Simulation summary

compound  space group  system  method  principal ⁹Be hyperfine value (smallest in size) [MHz]  principal ⁹Be hyperfine value (middle in size) [MHz]  principal ⁹Be hyperfine value (largest in size) [MHz]
BN  F-43m  Be on B's site next to a vacancy of N, charge -1, spin 1/2, about Cs symmetry, nucleus: Be with 3 N at 1.67 to 1.70 Å, part of the defect, 2.48 Å from the atom with the most spin  HSE06  1.50  4.28  4.60